adsorbate-free Mo (110) facet, surface Mo atom (bonded to H and 10 Mo; level with the adsorbate-free surface's top heavy atom; one of 4 alike) beside reacted H2S (split into S (on Mo) and 2 × H (on Mo)), coverage 0.89 per nm² by PBEsol ΔSCF on r²SCAN+rVV10 geometries (remark: other products may be lower) → Mo 3d5/2 core-electron binding energy (CEBE) from EF on a scale anchored to one measured line 227.72 eV, EB(Mo 3d5/2) − EB(substrate Mo 3d5/2) -0.17 eV